## La₃Al₂I₂ (space group P1̄)
AM05 results
DOS within ~0.4 eV of E_F: 0.644 states/eV per atom

## TiHfCN (space group P4mm), Zr substituting for Ti (Zr_Ti) (next to 5 C and 1 N), 1/12 substitution
OFR2 results
DOS within ~0.4 eV of E_F: 0.289 states/eV per atom

## Zr6BI12 (space group R-3)
DFT-HSE06 results
DOS within ~0.4 eV of E_F: 0.149 states/eV per atom

## MnFe₂Pt₂Ni (space group P4/mmm), Ag substituting for Fe (Ag_Fe) (site 3 of 3), 1/16 substitution
DFT-PBEsol results
remark: not the ground state
DOS within ~0.4 eV of E_F: 1.033 states/eV per atom
spin polarization P close to the Fermi level: -29.73 %
net magnetic moment of the simulation cell (spin only): 79.23 μ_B
largest on-site spin moment: 3.224 μ_B

## ScIrRh₆ (space group Fm3̄m), Zr substituting for Sc (Zr_Sc), 1/4 substitution
DFT-HSE06 results
DOS within ~0.4 eV of E_F: 0.631 states/eV per atom

## TiCoGe (space group P31m), Si substituting for Ge (Si_Ge) (next to 6 Co and 3 Ti), 1/9 substitution
DFT (LDA) results
DOS within ~0.4 eV of E_F: 0.806 states/eV per atom
spin polarization P close to the Fermi level: 1.36 %
net magnetic moment of the simulation cell (spin only): 0.840 μ_B
largest on-site spin moment: 0.136 μ_B

## Zr₄GaSi (space group I422)
DFT-HSE06 results
DOS within ~0.4 eV of E_F: 0.624 states/eV per atom

## HfZrNb₂N₄ (space group P3m1), Bi substituting for Nb (Bi_Nb) (site 1 of 2), 1/8 substitution
mBEEF results
DOS within ~0.4 eV of E_F: 0.260 states/eV per atom

## Au₅Cu₄Al (space group P4/mmm), Cd substituting for Au (Cd_Au) (next to 2 Au and 8 Cu), 1/20 substitution
WC results
DOS within ~0.4 eV of E_F: 0.271 states/eV per atom

## Sc3Co7Ga2 (space group C2/m), Ni substituting for Co (6-fold site), 1 in 21
DFT-r2SCAN results
DOS within ~0.4 eV of E_F: 0.774 states/eV per atom
spin polarization P close to the Fermi level: -43.88 %
net magnetic moment of the simulation cell (spin only): 26.45 μ_B
largest on-site spin moment: 1.771 μ_B

## Y₂Fe₂In (space group P2/m)
DFT-r2SCAN results
DOS within ~0.4 eV of E_F: 0.812 states/eV per atom

## LaZnSi (space group I4₁md), neutral Si monovacancy (V_Si), 30 atoms/cell
BEEF-vdW results
DOS within ~0.4 eV of E_F: 0.667 states/eV per atom

## Sc2CoNiGa10 (space group P4/mmm), neutral Ga vacancy (next to 7 Ga, 2 Ni and 2 Sc), 28-atom cell
DFT (LDA) results
DOS within ~0.4 eV of E_F: 0.342 states/eV per atom

## LaCu₅ (space group F4̄3m), neutral Cu monovacancy (V_Cu) (16-fold site), 24 atoms/cell
DFT-PBEsol results
DOS within ~0.4 eV of E_F: 0.470 states/eV per atom

## Mg3Pt2PdGa3 (space group P31m)
HSE12s results
DOS within ~0.4 eV of E_F: 0.276 states/eV per atom

## Ni₄Cu₃Al₇ (space group Amm2), Cd substituting for Cu (Cd_Cu) (site 2 of 3), 16.7% Cd doping
HISS results
DOS within ~0.4 eV of E_F: 0.190 states/eV per atom

## Pt₇Ag (space group Fm3̄m), neutral Pt monovacancy (V_Pt) (next to 2 Ag and 10 Pt), 32 atoms/cell
DFT-PBEsol results
DOS within ~0.4 eV of E_F: 1.201 states/eV per atom

## La3Y5S8 (space group R-3m), neutral H interstitial, 32-atom cell
HSEsol results
DOS within ~0.4 eV of E_F: 0.390 states/eV per atom

## ordered Hf₀.₅Zr₀.₅Zn₂ (space group F4̄3m)
DFT-PBEsol results
DOS within ~0.4 eV of E_F: 0.940 states/eV per atom

## LaN₂ (space group I4/mmm), neutral La monovacancy (V_La), 24 atoms/cell
LAK results
DOS within ~0.4 eV of E_F: 0.581 states/eV per atom

## Zr₃CP (space group Cmcm)
r2SCAN-L results
DOS within ~0.4 eV of E_F: 0.449 states/eV per atom

## L12 FePd₃ (space group Pm3̄m), Mn substituting for Pd (Mn_Pd), 1/24 substitution
DFT-PBEsol results
DOS within ~0.4 eV of E_F: 0.991 states/eV per atom
spin polarization P close to the Fermi level: -48.71 %
net magnetic moment of the simulation cell (spin only): 37.81 μ_B
largest on-site spin moment: 3.715 μ_B

## Ti6ZnBi (space group Pm-3), neutral Zn-on-Bi antisite, 32-atom cell
DFT-HSE06 results
DOS within ~0.4 eV of E_F: 0.966 states/eV per atom

## RhCo₂ (space group Fd3̄m), Pd substituting for Rh (Pd_Rh), 1/8 substitution
DFT-HSE06 results
DOS within ~0.4 eV of E_F: 0.408 states/eV per atom
spin polarization P close to the Fermi level: -46.79 %
net magnetic moment of the simulation cell (spin only): 37.98 μ_B
largest on-site spin moment: 2.217 μ_B